When Hg5Sn3Se8 (R-3m) is calculated with PBEsol, the formation energy per atom is -0.3 eV per atom.

We ran PET-OMat-S (machine-learned potential) on YNiP (P63/mmc) and found that its formation energy per atom is -1.2 eV per atom.